BeHgSe2(103) surface (I-42d)
functional: r²SCAN+rVV10
surface energy γ: 0.60 J m⁻²

BeCo(210) surface (Pm-3m)
functional: r2SCAN
surface energy γ: 2.57 J m⁻²

scheelite-type LaAsO4(001) surface
functional: r2SCAN
surface energy γ: 0.78 J m⁻²

Sn2AgLi2(001) surface (I41/amd)
functional: r2SCAN
surface energy γ: 0.69 J m⁻²